First-principles data

We ran r²SCAN on Co5Ga2As (Pbam) and found that its ⟨V_Bader⟩(Co) is 11.2 Å3, its ⟨V_Bader⟩(Ga) is 11.5 Å3 and its ⟨V_Bader⟩(As) is 13.9 Å3.
When Zr₆Ir₇Al₁₆ (Fm3̄m) is calculated with r²SCAN, the ⟨V_Bader⟩(Zr) is 15.9 Å3, the ⟨V_Bader⟩(Ir) is 35.9 Å3 and the ⟨V_Bader⟩(Al) is 7.3 Å3.